PBEsol + transition-state theory with r2SCAN vibrations run on molybdenum disilicide (MoSi2) (space group I4/mmm), Si-site vacancy (remark: the same calculation in r2SCAN missed its lab check on diffusion in compounds) finished: base-10 logarithm of the point-defect diffusivity (cm²/s) at 300 °C for migration within the basal plane = -7.1